Computed values

polar orthorhombic (Pca21) HfO2 with Ca on 3.12% of the cation sites and compensating vacancies on 1.56% of the O sites, clamped to the polar phase's (111) plane at 0% biaxial strain, in its own lowest orientation, one quasi-random Hf31CaO63 cell by r2SCAN+rVV10 -> mean Bader charge of Ca 1.58 e, mean Bader charge of Hf 2.73 e, mean Bader charge of O -1.37 e